First-principles data

Compound & Symmetry & System & Theory & Remark & Result \\
\hline
diamond-cubic germanium & - & nearest-neighbor C$_{Ge}$–S$_{Ge}$ pair, in its lowest form at each charge & HSE06 & - & transition level above the valence band top at a hydrostatic volume change of -1.5% (+1/0) 0.230 eV; transition level above the valence band top at a hydrostatic volume change of +1.5% (+1/0) 0.245 eV; transition level above the valence band top at -2% biaxial strain in the (001) plane in the most favourable orientation (+1/0) 0.118 eV; transition level above the valence band top at +2% biaxial strain in the (001) plane in the most favourable orientation (+1/0) 0.067 eV; transition level above the valence band top at -1% strain under uniaxial stress along [110] in the most favourable orientation (+1/0) 0.161 eV; transition level above the valence band top at +1% strain under uniaxial stress along [110] in the most favourable orientation (+1/0) 0.193 eV \\
reaction Al(iPr-amd)Cl2* → Al(iPr-amd)Cl* + Cl* on Al-terminated NiAl(100) & - & iPr-amd: N,N'-diisopropylacetamidinate & optB88-vdW//rev-vdW-DF2 & this method puts whole depositions too far uphill & reaction energy (each species adsorbed separately) -0.45 eV \\
SiH2I adsorbed on Si-terminated C54-TiSi2(111) precovered with 1.7 C6H6 per nm² & - & 1.82 nm² cell & optB88-vdW//rev-vdW-DF2 & the same calculation in rev-vdW-DF2 missed its lab check on clean surfaces & formation energy (against SiH4(g), HI(g) and H2(g)) -1.66 eV \\
orthorhombic Sb2Se3 & Pnma & interstitial As & HSE06 & a lower state may be missing; a charge may not be stable; a further charge may be stable; this method missed its lab check & lowest stable charge -3 e \\
stibnite Sb2S3 & Pnma & interstitial C & r2SCAN+rVV10 with HSE06 band edges & a lower state may be missing; such peaks were too low in GaN & emission peak if radiative (hole capture at charge +3) 0.53 eV \\
NbSi2 & P6222 & dissolved In, rich limits set by the pure elements or spontaneous vacancies, ignoring other compounds & r2SCAN & not checked against measurements & equilibrium activation energy of diffusion as an interstitial, from its most stable site (Nb-rich) 5.74 eV; equilibrium activation energy of diffusion as an interstitial, from its most stable site (Si-rich) 4.94 eV \\
interstitial H near the interface of amorphous Al2O3 on ZnO(11-20) & - & 5.5 Å into the ZnO from interface 1, bonded to 1 O at charge +1, bonded to 3 Zn at charge -1 & HSE06 & one site in one model; a metastable level; this method missed its lab check & vertical level above valence band of ZnO (charge 0 to -1) 3.01 eV; relaxation energy after the vertical transition (charge 0 to -1) 0.95 eV; vertical level above valence band of ZnO (charge -1 to 0) 1.18 eV; relaxation energy after the vertical transition (charge -1 to 0) 0.88 eV; mass-weighted displacement ΔQ between the charge states (0/-1) 3.1 amu^½ Å \\
amorphous SiO$_{2}$ slab bearing 4.1 OH per square nanometer of surface & - & band of the Si-O stretch of OH bonded to Si (mixed with the motion of the slab's own bonds; the lower in wavenumber of 2 such; 4 modes per cell) at the reacting site before the step O-H* + Hf(NEtMe)4 → O-Hf(NEtMe)3* + HNEtMe, 1.5 nm² cell & PBEsol & one small patch, and a learned potential made the glass & mean length of the stretching bonds 1.632 Å \\
bulk GaSb (F-43m) in which 1.56% of the gallium sites are occupied by beryllium (impurity density 2.7×10²⁰ cm⁻³) & - & periodic array of neutral dopants, at the undoped r2SCAN+rVV10 lattice, no spin-orbit coupling & LAK on r2SCAN geometries & not checked against measurements & energy of the conduction valley at L relative to the band edge (undoped host) 0.129 eV; change on doping in the energy of the conduction valley at L relative to the band edge -0.012 eV; energy of the conduction valley at 0.81 of the way from Γ to X relative to the band edge (undoped host) 0.464 eV; change on doping in the energy of the conduction valley at 0.81 of the way from Γ to X relative to the band edge -0.015 eV \\
S diffusion along the Σ3 (112)[1-10] symmetric tilt grain boundary in fcc Rh & - & - & RPBE & the same calculation in r2SCAN missed its lab check & segregation energy from its most stable site in bulk Rh (negative if bound) -1.16 eV \\
lone Rh adatom at a square-microfaceted A step on Ag(111) & - & - & transition-state theory on r2SCAN+rVV10 & this method missed its lab check on barriers; the adatom is metastable, as it's lower once it enters or rearranges the surface; the prefactor is assumed, and may be tenfold off & rate per path of descending the step by exchange (25 °C) 1.8e+10 s⁻¹; rate per path of descending the step by exchange (100 °C) 4.2e+10 s⁻¹ \\
diamond cubic elemental silicon & Fd$\bar{3}$m, cubic & nearest-neighbor Ge$_{Si}$–Cu$_{i}$ pair, charge 0, spin 1/2, about C2v symmetry, nucleus: Si with 4 Si at 2.36 Å, 4.71 Å from the atom with the most spin, mean of 2 alike & r2SCAN on HSE06 geometries & probably depends on the cell's size & net spin on the atom (in its Voronoi cell) 0.004 electrons \\
initially bare Al(111), then modified (added Br: 3.6 per nm²) & - & recoil ejection of AlBr from the surface, kick along the outward normal to the group AlBr as a whole with ligands that it shared with its neighbours, which has 9 Al-Al and 1 Br-Al bonds to the surface and whose Al lies 2.66 Å below the highest atom, 0.83 nm² cell at 0 K, one trajectory after a recoil of 3.212 eV & r2SCAN molecular dynamics & - & kinetic energy of the AlBr along the normal (at 260.97 fs) 0.14 eV; kinetic energy of the AlBr along the normal (at 373.94 fs) 0.10 eV \\
freestanding ZrO$_{2}$ membrane with ($\bar{1}$11) faces and 6 cation layers, derived from the monoclinic P21/c polymorph & - & bare, doped with 1 N for O and 1 F for O per 44 Å² cell, dopants in the outermost cation layer & r2SCAN on r2SCAN+rVV10 geometries & not checked against measurements & solution energy (taking up HF and NH3 and giving off H2O) 0.959 eV per N; change on doping in the vacuum-level step (face near the dopants minus far face) -0.30 eV \\
zinc-blende SiGe & F-43m & Ni on Si's site, an ordered alloy, charge +1, spin 1/2, about C3v symmetry, nucleus: Ge with 1 Ni at 2.31 Å and 3 Si at 2.41 Å, 2.31 Å from the atom with the most spin & r2SCAN on HSE06 geometries & sensitive to the k-mesh; rough, as it's sensitive to the k-mesh; the isotropic part lacks core polarization & isotropic ⁷³Ge hyperfine coupling a -58.1 MHz; axial ⁷³Ge hyperfine coupling b (A∥ = a + 2b) -8.53 MHz \\
an O vacancy near the interface of amorphous ZrO2 on amorphous Al2O3 & - & 4.1 Å into the amorphous Al2O3 from interface 1, at a site bonded to 3 Al, Fermi level at the VBM of amorphous ZrO2, against O2 molecules & HSE06 & one site in one model; a nearby site is lower; a lower state of another sort isn't counted; a lower structure may be missing; not checked against measurements & formation energy (charge +2) -1.81 eV \\
aqueous conversion of [WCl(OH)3(H2O)2] (distorted octahedral, triplet) to [WCl(OH)3(H2O)] (trigonal bipyramidal, triplet) & - & balanced by liquid water & LC-ωPBE-D3(BJ)/SMD//B3LYP-D4 with no outer waters & not checked against measurements & standard Gibbs energy change at 25 °C 11.8 kJ/mol \\
shorted metal-ferroelectric-metal structure of Pca2_1 ZrO$_{2}$(001) with Ti-terminated TiN(111) as top and bottom electrodes & - & 8 cation planes thick, rock-salt TiN strained to fit the film, abrupt single-domain model, polarization counted from cubic fluorite, with 1/2 O added and 1/2 H added for each outermost cation at its top interface & PBEsol with a finer k-mesh on r2SCAN+rVV10 geometries & not checked against measurements & energy difference between the polarities (polarized up minus down) -0.29 J/m² \\
amorphous indium-zinc oxide (1:5 In:Zn) & - & O atom (neighbours Zn at 1.94 Å (which has 4 O), Zn at 1.95 Å (4 O), Zn at 1.97 Å (3 O), Zn at 2.01 Å (3 O); 2.65 Å from the defect) at an O vacancy (charge 0; the missing O was bonded to 4 Zn; nearest metals Zn at 1.5 Å, Zn at 1.8 Å, Zn at 2.0 Å, Zn at 2.4 Å and Zn at 3.2 Å) & LAK with a full core hole on r2SCAN geometries & such values missed their lab check; a learned potential made the glass & shift of the onset of the O K-edge absorption (relative to the same atom without the defect) -0.16 eV; shift of the centroid of the O K-edge absorption (relative to the same atom without the defect) -0.10 eV \\
B4 zinc monoxide & - & nearest-neighbor Cu$_{Zn}$–In$_{Zn}$ pair, charge +1, spin 1/2, about C1 symmetry, nucleus: O with 1 Cu at 1.91 Å and 3 Zn at 1.96 to 1.99 Å, 1.91 Å from the atom with the most spin & DD-PBE0 on HSE06 geometries & - & isotropic ¹⁷O hyperfine coupling a -11.9 MHz; axial ¹⁷O hyperfine coupling b (A∥ = a + 2b) -9.80 MHz; quadrupole coupling eQVzz/h of ¹⁷O -0.89 MHz; net spin on the atom (in its Voronoi cell) 0.052 electrons \\
complexation reaction [Ni(H$_{2}$PO$_{4}$)$_{2}$(H$_{2}$O)$_{4}$] + H$_{2}$PO$_{4}$⁻ → [Ni(H$_{2}$PO$_{4}$)$_{3}$(H$_{2}$O)$_{3}$]⁻ + H$_{2}$O in water & - & ligand, in any protonation state: phosphate & r2SCAN-D4/SMD//B3LYP-D4 with 12 explicit outer waters & the same calculation in ωB97M-V/SMD missed its lab check; the method's mean absolute error on like measurements is 2.9 log units & log10 of the binding constant at 25 °C 1.2 \\
insertion reaction W(CH$_{3}$)$_{6}$ + SiCl$_{2}$ → W(SiCl$_{2}$CH$_{3}$)(CH$_{3}$)$_{5}$ in the gas phase & - & - & ωB97X-D3(BJ) (ωB97X-V for some structures) & - & activation entropy at 298 K and 1 bar (from separated reactants, singlet path) -178.2 J/(mol K); zero-point contribution to the activation enthalpy (from separated reactants, singlet path) 1.9 kJ/mol \\
cubic yttrium(III) oxide & Ia$\bar{3}$, cubic & nearest-neighbor Hf$_{Y}$–N$_{O}$ pair, charge 0, C1 symmetry, local vibrational mode: the only one & PBEsol at r2SCAN's lattice & its lab check passed, but had no case like this & harmonic wavenumber 683 cm-1 \\
amorphous SiO2 on amorphous InGaZnO4 (model 2) & - & O atom (bonded to 1 O at 1.44 Å, 1 Ga at 1.92 Å and 1 In at 2.34 Å; 3.2 Å from the defect's centre; 2.3 Å into the amorphous InGaZnO4 from the interface) at a Ga vacancy with added H (charge 0; 1.3 Å into the amorphous InGaZnO4 from the interface) in a stack & r2SCAN ΔSCF on HSE06 geometries & atoms' shifts narrowly missed their lab check; one small model of the interface; includes a wider rearrangement of the stack; atoms move off their sites & core-level O 1s binding-energy shift (relative to the same atom without the defect) 1.08 eV \\